DFT results

Crystal; Space group; Theory; E_f [eV/atom]
ordered Ta₀.₅Nb₀.₅W₀.₅Mo₀.₅; P4mm; r2SCAN+SOC; -0.12